Calculated properties

formula, symmetry, theory, electron effective mass [m_e]
nickel manganite (NiMn2O4), Fdd2, r²SCAN+U, 1.40